DFT results

crystal & symmetry & system & theory & lowest optical phonon at the zone centre (negative if imaginary) [cm⁻¹] \\
\hline
CaCdAg4S4 & C2/m & - & PET-OMAD-S+D3(BJ) (machine-learned potential) & 24.14 \\
cubic ZrNiCuAl & F4̄3m & +1.5% biaxial strain in the (001) plane, other dimensions held & DFT (r2SCAN) & 108.2 \\